formula  case  theory  remark  DW energy EDW (negative if the striped state is preferred) [meV/Å]  width of the domain wall from the steepest gradient between rows [Å]  max. polar off-centering between DWs divided by the monodomain value
uncharged 180° domain wall in an SnS-type monolayer of Ge2STe (Ge and S above, Ge and Te below)  started on a row with a lower metal, two walls per 10 cells  r2SCAN+rVV10  not checked against measurements; the wall may be at a saddle, and functionals differ widely  122.73  4.1  0.99
an uncharged 180° domain wall in an SnS-type monolayer of SnGeTe2 (Ge and Te above, Sn and Te below)  started on a row with an upper metal, two walls per 10 cells  DFT (PBEsol)  not checked against measurements; the wall may be at a saddle, and functionals differ widely  20.08  10.0  0.94